La2MgIr3P4 (P-4m2)
functional: r2SCAN meta-GGA
heat of formation: -1.11 eV atom⁻¹

Y5Si3 (P63/mcm)
functional: r2SCAN meta-GGA
R at λ = 450 nm: 47 %
R at λ = 550 nm: 44 %
R at λ = 633 nm: 47 %
R at λ = 650 nm: 48 %

ScCoBi (F-43m)
functional: r2SCAN meta-GGA
400–700 nm absorption cross section per volume of a sphere in water in the small-particle limit: 11 μm²/μm³
700–1350 nm absorption cross section per volume of a sphere in water in the small-particle limit: 6.2 μm²/μm³

Gd5Co2O12 (P1)
functional: r2SCAN+U
heat of formation: -2.83 eV atom⁻¹

tetragonal YLF
functional: r2SCAN meta-GGA
Vzz at the Li nucleus: 0.111 ×10²¹ V/m²
asymmetry parameter η of the Li EFG tensor: 0.00
absolute value of eQV_zz/h at the lithium nucleus: 0.108 MHz
maximum lithium nuclear quadrupole resonance (NQR) frequency: 0.054 MHz
Vzz at the Y nucleus: -3.01 ×10²¹ V/m²
asymmetry parameter η of the Y EFG tensor: 0.00

YTiGe (P4/nmm)
functional: r2SCAN meta-GGA
L*: 74
colour parameter a*: 3
b* coordinate in CIELAB colour space: -5
C* value in CIELAB color space: 5

CuIn2Se3I (Cm)
functional: r2SCAN+rVV10 shifted to the HSE06 gap
refractive index nb at 589 nm: 2.91
index of refraction for 589 nm light polarized perpendicular to the bc-plane: 2.93
refractive index n in the crystallographic c direction at λ = 589 nm: 3.11

YSc2MgPt4 (R-3m)
functional: r2SCAN meta-GGA
C11: 198 GPa
C12: 101 GPa
C13: 99.4 GPa
C33: 109 GPa
C44: 37.8 GPa
C14: -12.0 GPa

SrCa2LaSe4 (P2/m)
functional: r2SCAN+rVV10
closest Ca–Se contact distance: 2.96 Å
closest La–Se contact distance: 3.04 Å
closest Sr–Se contact distance: 3.07 Å

VMoP2 (Imm2)
functional: r2SCAN meta-GGA
real part of the dielectric function at 633 nm: 8.1
imaginary part of the dielectric function at 633 nm: 24

TaPd9In2 (P4/mmm)
functional: r2SCAN meta-GGA
mean imaginary part of the interband dielectric function from 800 to 2500 nm: 35

K4AuBr2Cl (P2/m)
functional: r2SCAN+rVV10
closest K–Cl contact distance: 3.18 Å
closest K–Br contact distance: 3.22 Å
closest K–Au contact distance: 3.25 Å